First-principles data

OFR2 predicts that Ga2B2As3Sb (space group P1, No. 1) has a reflectance at 589 nm of 39.52 %, a refractive index at 589 nm of 4.337, an extinction coefficient at 589 nm of 0.450, a refractive index at 193 nm of 1.240 and an extinction coefficient at 193 nm of 2.791.
hybrid DFT (HSE06) gives a substitutional C impurity at the N site (CN) in Zr6N (space group C2/m, No. 12) (1-in-4 replacement) a substitution energy of 2.10 eV.
DFT (r2SCAN) predicts that Cd25Fe2S27 (space group R3m) (far pair) (remark: doubtful: the moment doesn't fit the electron count, so bands are partly filled on this k-mesh) has a net spin moment of the cell of 8.746 μB and a largest spin moment on one atom of 3.652 μB.
DFT (LDA) predicts that a substitutional As impurity at the O site (AsO) (site 1 of 2) in Sn3O4 (space group P2_1/c, No. 14) (1-in-16 replacement) (remark: doubtful: it includes the strain energy of another functional's geometry) has a substitution energy of 5.57 eV.
DFT (PBEsol) gives a substitutional Mg impurity at the In site (MgIn) in Ta3In (space group Pm-3n, No. 223) (1-in-8 replacement) a density of states within about 0.4 eV of the Fermi level of 1.224 states/eV per atom.
OFR2 gives Y8NSe3S3 (space group R-3m, No. 166) a density of states within about 0.4 eV of the Fermi level of 0.384 states/eV per atom.
DFT (LDA) gives the (001) surface of Ag2Se (space group Pnma) (13.8 Å film) an ionization potential of 5.47 eV.
BEEF-vdW predicts that Mn2Fe7Co (space group P1, No. 1) has a density of states within about 0.4 eV of the Fermi level of 1.035 states/eV per atom, a spin polarisation near the Fermi level of 29.28 % and a largest spin moment on one atom of 2.352 μB.
hybrid DFT (HSE06) predicts that a neutral Si vacancy in Nb2Ni3Si (space group P63/mmc) (36-atom cell) (remark: doubtful: the average over energy may be far from the value at the Fermi level itself, and can even change the other way) has a density of states within about 0.4 eV of the Fermi level of 0.873 states/eV per atom.
GAM gives ordered Zr0.5Ti1.5VC3 (space group C2/m, No. 12) a density of states within about 0.4 eV of the Fermi level of 0.381 states/eV per atom.
HSE03 predicts that a neutral Mn vacancy in MnIr2Co (space group P4/mmm) (32-atom cell) has a net spin moment of the cell of 41.53 μB and a largest spin moment on one atom of 3.896 μB.
PET-OMAD-S (machine-learned potential) predicts that ordered CsK0.5Rb0.5TeSe2 (space group Cm, No. 8) has a bulk modulus of 18 GPa.